Computed values

## MgHg4S5 (P3m1, #156), P3m1 order with 20% unlike pairs
SOGGA11-X results
computed lowest direct bandgap: 2.562 eV

## SrRuTeO6 (P-31m)
MACE-MPA-0+D3(BJ) (machine-learned potential) results
volume per atom: 15 Å³/atom